Task: estimate the HSE06 result for V_B⁰ (site 1 of 2) in Al2InB2As5 (P1) (supercell size: 30 atoms, reference: pure elements) (remark: doubtful: it includes the strain energy of another functional's geometry).
Answer: defect formation enthalpy ΔHf 2.00 eV

Q: What does MACE-MPA-0+D3(BJ) (machine-learned potential) give for Mg_Hf⁰ in TiHf2Mg3N6 (C2/m) (supercell size: 36 atoms, reference: pure elements)?
A: The defect formation enthalpy ΔHf is 3.82 eV.